Computed values

formula & space group & case & functional & surface energy per unit area [J/m2] \\
\hline
MoW₂Ta₂ & Cm, #8 & (0 1 0) surface, film thickness 9.0 Å & PET-OMat-S (machine-learned potential) & 2.8 \\
Cu₃Co₂ & Immm, #71 & (0 0 1) surface, film thickness 6.1 Å & PET-OMat-S (machine-learned potential) & 1.8 \\
GaSc₂N₃ & Immm, #71 & (0 1 0) surface, film thickness 8.9 Å & DFT-PBE & 0.9 \\
ordered Sc₀.₇₅Al₀.₂₅N & C2/m, #12 & (0 1 0) surface, film thickness 4.7 Å & DFT-r2SCAN & 3.1 \\